crystal & system & functional & remark & O 1s binding energy shift in the initial-state approximation, relative to the O mean in the pristine film [eV] & initial-state contribution to the O 1s binding energy shift, referenced to the same atom with no defect present [eV] \\
\hline
amorphous InZnO_x (In/Zn = 1/2) & O atom (bonded to 2 In and 2 Zn; 3.93 Å from the defect) at interstitial H (charge +1; as a hydroxyl; nearest metals Zn at 2.5 Å, In at 2.5 Å, In at 2.7 Å, In at 2.7 Å and In at 2.8 Å) & r²SCAN & not checked against measurements; a learned potential made the glass; without the cell's charged background, about 0.2 eV higher per unit of positive charge; with the core hole its sign may differ & -0.06 & 0.17 \\